Simulation summary

MACE-MPA-0 (machine-learned potential) gives a neutral vacant Ir site (site 2 of 3) in MoIr₂Co (Amm2) (32-atom cell, from the pure elements) a ΔE_f of 2.67 eV.
r²SCAN gives a Hf₄RuRh₃(100) slab (I4/mmm) (9.0 Å film) a mean NN distance of 2.719 Å, a height difference between the highest and lowest nuclei in the film of 6.971 Å and a minimum nearest-neighbour distance of 2.617 Å.
optB86b-vdW predicts that a CoPt₃Ni₂(100) slab (C2/m) (12.9 Å film) has a net magnetization of 0.71 μ_B/atom.
PBEsol gives the (010) surface of Pd2Ni3GeSi3 (Amm2) (21.5 Å film) a work function of 4.82 eV.
r2SCAN+rVV10 gives Sn substituting for Sc in La₂ScTaO₇ (Imma) (1 in 4) a substitutional energy of 6.82 eV.
rVV10 predicts that W₂IrRh₅ (Amm2) (remark: doubtful: it includes the strain energy of another functional's geometry) has a formation energy per atom of -0.24 eV atom⁻¹.
PBEsol gives Ga₃AlP₃Sb (Amm2) a calculated HOMO-LUMO gap of 0.044 eV.
PBEsol gives a CaPd₄Ge₂(001) slab (P4₂/mnm) (5.8 Å film) a surface energy of 1.44 J/m^2.
HSE06 predicts that Cr substituting for Ru in Ru₂B₃ (P6₃/mmc) (1 in 16) has a substitutional energy of 1.47 eV.
N12-SX gives a HgGaSbTe(112̄0) slab (R3m) (11.1 Å film) an electron affinity (EA) of 3.70 eV.
mBEEF gives a neutral Cd interstitial in MgCdSSe (Cm) (36-atom cell, from the pure elements) (remark: doubtful: it includes the strain energy of another functional's geometry) a ΔE_f of 2.96 eV.
r²SCAN predicts that a sheet of RuTlOCl4 (C2/m) (1 layer) has a work function of 6.80 eV.